DFT (LDA) predicts that Au$_{2}$AgPb in P$\bar{6}$m2, no. 187 (at a pressure of 0.5 GPa) (remark: doubtful) has a lattice constant c of 16.55 Å. DFT-PBE gives Pt$_{2}$NiCuAl$_{4}$ in Amm2, no. 38 (under +1.5% shear between [001] and [010]) a mean distance to the nearest neighbour of 2.569 Å, a shortest distance from Pt to its first shell of neighbours of 2.606 Å and a longest distance from Pt to its first shell of neighbours of 3.087 Å. DFT-PBEsol predicts that BaPbHf2O6 in P4/mmm has a volume of 14 Å³ per atom. PBE0@PBE predicts that Ag$_{2}$ClBr in R$\bar{3}$m, no. 166 (-3% (0001) biaxial strain) has a calculated smallest direct gap of 2.821 eV.